Simulation summary

crystal & case & theory & remark & result \\
\hline
bare Mo(110) & reaction SiMe3(NMe2) → SiMe3* + NMe2* (SiMe3(NMe2) = (dimethylamino)trimethylsilane), 1.12 nm² cell & r2SCAN+rVV10 & not checked against measurements & ΔE_rxn (separated reactants → adsorbed products) -2.42 eV \\
the reaction CH2CHCO* + O* → CHCHCO* + OH* on Ru(0001) & - & r2SCAN+rVV10//rev-vdW-DF2 & not checked against measurements & reaction energy with each species adsorbed separately 0.41 eV \\